## SiO2(101) (α-cristobalite, 4.9 single silanols/nm²), band of the symmetric N-C stretch of CH3 bonded to N (the lower in wavenumber of 2 such; one mode per cell) at the reacting site after the step Hf-O-H* + SiH(NMe2)3 → Hf-O-SiH(NMe2)2* + HNMe2 (earlier: HfCl4 binds at O-H and loses Cl as HCl, then H2O replaces the grafted group's Cl with OH, releasing HCl (three times)), in-plane cell area of 1.6 nm²
r2SCAN+rVV10 results
remark: such values missed their lab check in r2SCAN+rVV10; the product may have lower forms
harmonic normal-mode frequency: 956 cm-1